First-principles data

H adatom on Ir(211) at an initial EtCp coverage of 1.6 nm⁻², slab cell with a surface area of 1.82 nm² | rev-vdW-DF2 | closest H(ads)–Ir(surf) contact: 1.79 Å